Q: What does DFT-LDA give for a BP/WSSe bilayer with BP on top and WSSe ordered S-W-Se from the bottom, in AbA Ac stacking (sites labeled bottom to top, uppercase for anions and lowercase for cations, strained to the same lattice parameter) (remark: not checked against measurements)?
A: The stacking energy relative to AbA Ba is 26.23 meV per unit cell, the vertical distance between the nearest atomic planes of adjacent layers is 3.752 angstrom and the electrostatic potential step Δφ across the slab (vacuum above minus below) is 751.6 mV.